Computed values

At the r²SCAN+D3(BJ) level, S-site Cl (Cl_S) (site 6 of 6) in Mo3ReS6Te2 (P1, #1) (1/12 substitution) shows an average DOS within approximately ±0.4 eV of the Fermi level of 0.212 states/eV per atom.